| formula | space group | case | theory | remark | mean outward displacement of first-shell atoms from the defect site [Å] | greatest distance moved by any host atom [Å] |
|---|---|---|---|---|---|---|
| tetragonal Ag3Al5 | P4mm | neutral aluminum-on-silver antisite (site 2 of 3), 32-atom cell | r²SCAN | - | -0.020 | 0.042 |
| tetragonal Y2Pt9Ag | P4/mmm | neutral yttrium-site vacancy, 24-atom cell | r²SCAN | - | -0.097 | 0.155 |
| tetragonal ZrTaV2Ge2 | P4mm | neutral germanium-site vacancy (next to 4 Ta, 4 V and 1 Zr), 24-atom cell | r²SCAN | - | -0.056 | 0.193 |
| cubic BaIr2 | P4_332 | neutral iridium-site vacancy, 24-atom cell | r²SCAN | doubtful: the cell's symmetry or starting geometry may have kept it from a lower structure | -0.678 | 0.685 |
| trigonal Sr3Mg2Au4Ga2 | P-3m1 | neutral strontium-site vacancy (next to 6 Au and 6 Ga), 44-atom cell | r²SCAN | - | -0.009 | 0.110 |
| tetragonal TiV5Sb2 | P-4m2 | neutral antimony-on-titanium antisite, 32-atom cell | r²SCAN | - | 0.041 | 0.150 |
| tetragonal CrIr2Rh | I-4m2 | neutral rhodium-site vacancy, 32-atom cell | r²SCAN | - | -0.026 | 0.045 |
| tetragonal ZrNi5As | P4/mmm | neutral arsenic-site vacancy, 28-atom cell | r²SCAN | - | -0.052 | 0.056 |
| monoclinic Zn6S5Se | C2 | neutral sulfur-site vacancy (site 3 of 3), 36-atom cell | HSE06 | - | -0.112 | 0.608 |
| trigonal Li6NCl3 | P-3m1 | neutral lithium-site vacancy (next to 3 Li and 3 N), 40-atom cell | GGA-PBEsol | - | -0.216 | 0.550 |
| cubic YSc7 | Fm-3m | neutral scandium-site vacancy (next to 10 Sc and 2 Y), 32-atom cell | r²SCAN | - | 0.016 | 0.114 |
| cubic AlB3N4 | P-43m | neutral boron-site vacancy, 32-atom cell | HSE06 | - | 0.258 | 0.274 |
| triclinic Ca3Pd2Sn3 | P-1 | neutral tin-site vacancy (3-fold site), 32-atom cell | r²SCAN | - | -0.095 | 0.324 |
| monoclinic Ba2YB2O6Cl | P2_1/m | neutral oxygen-site vacancy (site 2 of 4), 48-atom cell | r²SCAN | - | -0.135 | 0.139 |
| MgGdIn | P-62m | neutral In vacancy (next to 3 Gd and 6 Mg), 27-atom cell | GGA-PBEsol | - | -0.087 | 0.126 |
| tetragonal Ni4Cu3 | I4/mmm | neutral copper-site vacancy (next to 8 Cu and 4 Ni), 35-atom cell | r²SCAN | - | -0.031 | 0.041 |
| triclinic InAl5P2Sb4 | P1 | neutral phosphorus-on-aluminum antisite (site 5 of 5), 36-atom cell | r²SCAN | - | 0.077 | 0.286 |
| trigonal W2MoAl3N6 | P3m1 | neutral nitrogen-site vacancy (site 2 of 6), 48-atom cell | GGA-PBEsol | - | 0.096 | 0.497 |
| tetragonal NaCd2InS4 | I-42m | neutral sodium-on-indium antisite, 32-atom cell | r²SCAN | - | 0.213 | 0.217 |
| orthorhombic Mg3Ga13 | Amm2 | neutral gallium-site vacancy (site 1 of 7), 32-atom cell | r²SCAN | - | -0.128 | 0.432 |
| tetragonal V6Ga2C | I4/mmm | neutral gallium-site vacancy, 36-atom cell | r²SCAN | - | -0.025 | 0.091 |
| orthorhombic InGa5As3Sb3 | Pmm2 | neutral antimony-site vacancy (site 1 of 3), 24-atom cell | GGA-PBEsol | - | -0.465 | 1.661 |
| tetragonal Mg2Pt9Ga | P4/mmm | neutral platinum-site vacancy (site 3 of 4), 24-atom cell | r²SCAN | - | -0.015 | 0.030 |
| tetragonal Ca2Ir3PdGe4 | P-4m2 | neutral palladium-on-calcium antisite, 30-atom cell | r²SCAN | - | -0.033 | 0.317 |